Relaxed structures from a DFT study of these cases:
- bis(ethylcyclopentadienyl)ruthenium adsorbed on a full inhibitor layer of butanethiol (bound by BuSH → C4H9S* + H*; 0.7 per nm²) on dried amorphous SiO2, with strained, exposed Si and 1.4 free OH per nm²
- the reaction Ru(EtCp)2 → RuC14H17* + H* (Ru(EtCp)2 = bis(ethylcyclopentadienyl)ruthenium) at a full inhibitor layer of butanethiol (bound by BuSH → C4H9S* + H*; 0.7 per nm²) on dried amorphous SiO2, with strained, exposed Si and 1.4 free OH per nm²
- the reaction [C4H9S]* + Ru(EtCp)2 → EtCp* + [C4H9S]Ru(EtCp) (Ru(EtCp)2 = bis(ethylcyclopentadienyl)ruthenium) at a full inhibitor layer of butanethiol (bound by BuSH → C4H9S* + H*; 0.7 per nm²) on dried amorphous SiO2, with strained, exposed Si and 1.4 free OH per nm²

They can include metastable forms and reference structures, such as a clean host or a free molecule. Learned potentials proposed many of the starting structures, and made any amorphous part.

A slab (C18H36O58RuSSi29), relaxed in r2SCAN+rVV10 with the first 34 atoms held:
143
Lattice="12.0481 0 0 -0.1842 12.0409 0 0 0 30" pbc="T T F"
H 6.495 8.504 6
H 1.397 2.37 6.221
H 5.891 4.253 6.189
H 11.44 11.547 6.236
O 0.269 11.591 6.618
O 0.771 2.226 6.933
O 8.161 3.645 7.092
H 10.633 4.226 7.212
Si 6.606 3.958 7.436
Si 6.571 8.685 7.449
Si 0.771 0.764 7.654
O 7.192 10.182 7.744
H 2.94 4.14 7.884
Si 9.444 3.98 8.027
O 5.941 2.668 8.148
O 7.549 7.546 8.092
O 5.076 8.57 8.086
O 2.237 0.405 8.21
O 6.488 5.182 8.481
O 9.145 0.083 8.704
O 11.695 0.874 8.784
O 9.067 5.368 8.81
O 3.884 10.753 8.875
O 9.703 2.679 8.951
Si 7.654 6.183 8.968
Si 7.948 10.878 9.001
Si 3.326 0.06 9.346
Si 10.2 1.178 9.301
Si 4.285 9.267 9.312
O 8.806 9.659 9.647
O 2.968 8.441 9.835
O 6.863 11.426 10.101
O 5.329 9.28 10.562
O 2.308 11.819 10.685
Si 3.059 4.299 9.334
O 3.109 5.89 9.519
Si 5.37 2.496 9.63
O 4.481 1.149 9.668
O 4.408 3.721 10.016
O 1.835 3.587 10.115
O 6.707 2.621 10.516
O 7.353 6.405 10.548
Si 2.852 7.039 10.594
O 10.425 1.135 10.899
O 1.376 6.802 11.223
Si 9.092 9.478 11.259
O 11.79 3.324 11.536
Si 1.352 3.337 11.642
O 10.549 10.057 11.578
O 4.064 7.127 11.681
Si 7.088 11.595 11.704
Si 7.7 2.471 11.755
O 9.144 3.221 11.788
O 8.959 7.963 11.805
O 8.098 0.913 11.855
Si 10.55 2.38 11.938
Si 7.677 6.98 12.023
Si 5.004 8.434 11.966
Si 1.957 0.303 12.106
O 8.008 10.337 12.135
O 1.981 1.935 12.198
O 0.255 11.869 12.272
O 6.407 7.869 12.548
O 1.784 4.619 12.57
Si 1.155 6.126 12.686
Si 11.349 10.704 12.821
O 5.876 11.749 12.782
O 4.217 9.39 13.011
O 6.857 2.888 13.053
O 7.992 5.838 13.13
O 2.648 11.591 13.236
O 11.688 6.017 13.255
O 10.882 1.886 13.438
O 0.209 9.498 13.4
O 1.859 7.236 13.663
O 10.33 11.385 13.899
Si 3.399 10.38 14.011
H 3.863 2.76 14.109
H 4.638 5.091 14.18
Si 1.069 8.502 14.341
O 8.681 1.405 14.447
H 7.778 10.66 14.404
Si 5.885 11.849 14.443
Si 10.235 0.857 14.536
Si 7.432 2.414 14.494
H 2.516 3.753 14.623
Si 8.264 5.445 14.704
C 3.5 3.395 14.926
Si 11.387 6.223 14.867
O 2.306 9.477 14.86
O 4.478 11.181 14.942
O 6.245 1.36 15.002
O 9.798 5.906 15.049
O 7.071 10.894 15.016
H 2.336 0.98 15.124
O 7.95 3.863 15.101
C 4.429 4.58 15.123
O -0.098 7.753 15.242
H 7.083 7.188 15.471
H 5.385 4.279 15.558
O 7.248 6.263 15.667
H 0.287 4.302 15.763
O 0.239 5.29 15.814
H 3.989 5.313 15.806
S 0.504 2.231 15.995
H 0.531 11.355 16.007
C 2.207 1.536 16.054
C 3.341 2.545 16.175
H 9.155 11.823 16.303
C 10.167 0.522 16.376
H 4.268 1.992 16.362
H 11.432 10.105 16.412
C -0.043 10.938 16.843
H 2.223 0.81 16.869
H 9.04 2.438 16.983
H 3.196 3.195 17.041
C 9.718 1.65 17.282
C 11.027 11.962 17.297
H 1.649 9.761 17.497
H 1.754 4.083 17.898
C 0.891 10.417 17.925
Ru 11.681 2.06 18.232
H 1.4 11.245 18.427
H 11.38 4.976 18.479
C 10.774 0.115 18.624
C 9.805 1.172 18.62
H 3.196 1.655 18.664
C 1.123 3.657 18.66
H 0.346 9.849 18.682
C 11.866 4.14 18.956
H 9.246 1.522 19.474
C 1.44 2.538 19.494
H 10.929 11.611 19.494
C 2.754 1.843 19.643
C 11.349 3.315 19.996
H 3.935 3.625 20.027
H 2.585 0.866 20.105
C 0.287 2.332 20.316
C 3.735 2.657 20.49
H 10.379 3.418 20.458
H 4.684 2.129 20.595
H 0.192 1.56 21.067
H 3.333 2.841 21.488

A slab (C7H18O58Si29), relaxed in r2SCAN+rVV10 with the first 34 atoms held:
112
Lattice="12.0481 0 0 -0.1842 12.0409 0 0 0 30" pbc="T T F"
H 6.495 8.504 6
H 1.397 2.37 6.221
H 5.891 4.253 6.189
H 11.44 11.547 6.235
O 0.269 11.591 6.618
O 0.771 2.226 6.933
O 8.161 3.645 7.092
H 10.633 4.226 7.212
Si 6.606 3.958 7.436
Si 6.571 8.685 7.449
Si 0.771 0.764 7.654
O 7.192 10.182 7.744
H 2.94 4.14 7.884
Si 9.444 3.98 8.027
O 5.941 2.668 8.148
O 7.549 7.546 8.092
O 5.076 8.57 8.086
O 2.237 0.405 8.21
O 6.488 5.182 8.481
O 9.145 0.083 8.704
O 11.695 0.874 8.784
O 9.067 5.368 8.81
O 3.884 10.753 8.875
O 9.703 2.679 8.951
Si 7.654 6.183 8.968
Si 7.948 10.878 9.001
Si 3.326 0.06 9.346
Si 10.2 1.178 9.301
Si 4.285 9.267 9.312
O 8.806 9.659 9.647
O 2.968 8.441 9.835
O 6.863 11.426 10.101
O 5.329 9.28 10.562
O 2.308 11.819 10.685
Si 3.087 4.315 9.329
O 3.162 5.906 9.493
Si 5.374 2.488 9.63
O 4.477 1.15 9.666
O 4.427 3.723 10.017
O 1.861 3.634 10.131
O 6.704 2.58 10.528
O 7.347 6.407 10.544
Si 2.87 7.032 10.585
O 10.438 1.151 10.899
O 1.395 6.751 11.196
Si 9.087 9.469 11.259
O 11.797 3.362 11.487
Si 1.36 3.358 11.644
O 10.54 10.064 11.58
O 9.133 3.235 11.748
O 4.068 7.127 11.682
Si 7.091 11.587 11.71
Si 7.707 2.448 11.759
O 8.96 7.953 11.802
O 8.128 0.895 11.877
Si 10.554 2.432 11.889
Si 7.669 6.977 12.022
Si 5.002 8.438 11.969
Si 1.957 0.305 12.105
O 8 10.321 12.132
O 1.969 1.941 12.181
O 0.25 11.877 12.287
O 6.407 7.877 12.545
O 1.764 4.606 12.628
Si 1.143 6.125 12.677
Si 11.325 10.721 12.825
O 5.882 11.756 12.788
O 4.205 9.393 13.006
O 6.892 2.848 13.073
O 7.965 5.82 13.117
O 11.658 6.053 13.208
O 2.649 11.598 13.231
O 10.877 1.981 13.412
O 0.15 9.519 13.453
O 1.837 7.26 13.629
O 10.284 11.442 13.868
Si 3.387 10.381 14.011
Si 1.049 8.506 14.345
Si 10.247 0.924 14.472
H 1.203 1.497 14.515
Si 7.433 2.396 14.534
H 7.83 10.743 14.495
Si 5.876 11.839 14.456
O 8.69 1.366 14.568
Si 8.221 5.439 14.698
Si 11.338 6.228 14.821
O 2.284 9.484 14.85
O 4.468 11.173 14.941
O 6.237 1.352 15.014
O 9.754 5.927 15.02
O 7.045 10.873 15.034
O 7.936 3.856 15.104
O -0.095 7.718 15.242
H 3.481 2.066 15.251
H 7.095 7.185 15.549
C 1.444 1.433 15.582
O 7.184 6.235 15.648
H 2.385 3.384 15.677
O 0.172 5.202 15.697
H 1.721 0.384 15.754
C 2.63 2.338 15.876
H 11.936 4.292 15.862
C 10.981 0.96 16.195
C 0.21 1.738 16.357
H 10.976 11.939 16.42
H 2.942 2.253 16.918
C 10.06 1.571 17.207
C 0.012 2.675 17.318
H 9.047 1.238 17.377
H 0.758 3.371 17.678
C 10.704 2.577 17.832
H 10.29 3.211 18.605

A molecule (C11H18RuS), relaxed in r2SCAN+rVV10:
31
C11H18RuS
C 0.906 -2.264 1.781
C 1.573 -1.681 0.544
C 1.07 -2.32 -0.743
C 1.7 -1.747 -2.001
S 1.23 -0.01 -2.339
H 1.096 -3.337 1.865
H 1.268 -1.791 2.695
H -0.178 -2.129 1.744
H 2.659 -1.814 0.609
H 1.397 -0.603 0.492
H 1.276 -3.397 -0.719
H -0.017 -2.207 -0.813
H 1.403 -2.314 -2.885
H 2.791 -1.77 -1.941
Ru -0.489 1.114 -1.642
C -1.863 0.235 -0.359
C -1.316 1.41 0.281
C -0.579 1.437 1.58
C 0.608 2.392 1.602
C -1.693 2.539 -0.523
C -2.439 2.078 -1.642
C -2.541 0.652 -1.559
H -1.792 -0.773 0.021
H -1.287 1.71 2.372
H -0.243 0.422 1.808
H 0.296 3.422 1.424
H 1.327 2.121 0.826
H 1.112 2.361 2.569
H -1.411 3.564 -0.337
H -2.817 2.69 -2.446
H -3.049 0.011 -2.263
